Computed values

Calculations on gaseous MnCp(CO)2(PF3)⁻ (doublet, anion of: dicarbonyl(cyclopentadienyl)(trifluorophosphine)manganese) with ωB97X-D3(BJ) yield a spin population of each coordinated CO from Hirshfeld analysis of -0.06 and a Hirshfeld spin density on the trifluorophosphine ligand of 0.06.